First-principles data

Compound, Symmetry, Case, Functional, Remark, Total spin magnetic moment of the cell [μB], Largest atomic spin magnetic moment [μB]
MgCdZn2S4, "Amm2, orthorhombic", "neutral V_Cd center, periodic cell with 32 atoms", PBEsol, "doubtful: the moment doesn't fit the electron count, so bands are partly filled on this k-mesh", 1.11, 0.175